Crystal & Symmetry & measured & Theory & Bulk modulus [GPa] \\
\hline
YSn$_2$ & Cmcm, no. 63 & - & r2SCAN meta-GGA & 63 \\
MoTcP$_2$ & P$\bar{6}$m2, no. 187 & - & r2SCAN meta-GGA & 235 \\
Ti$_3$W & P2$_1$/m, no. 11 & - & r2SCAN meta-GGA & 137 \\
Bi$_2$AsS$_2$ & C2/m, no. 12 & - & r2SCAN+D4 & 36 \\
In$_2$GaAlAs$_4$ & I$\bar{4}$, no. 82 & - & r2SCAN meta-GGA & 65 \\
Cr2SiO4 & Fddd & bulk modulus 94.7 GPa (thenardite structure, high-pressure structure refinement) & r2SCAN meta-GGA & 118 \\
BeSiO$_3$ & R$\bar{3}$, no. 148 & - & r2SCAN meta-GGA & 113 \\
ScIrSi & Pnma, no. 62 & - & r2SCAN meta-GGA & 181 \\